Ge1 Si4 Sn1 (P3m1, No. 156) / DFT (PBE) / polycrystalline shear modulus in the Voigt-Reuss-Hill approximation 48.98 GPa / VRH Young's modulus 119.1 GPa / elastic modulus C$_{11}$ 140.3 GPa / elastic modulus C$_{12}$ 36.68 GPa / elastic modulus C$_{13}$ 30.44 GPa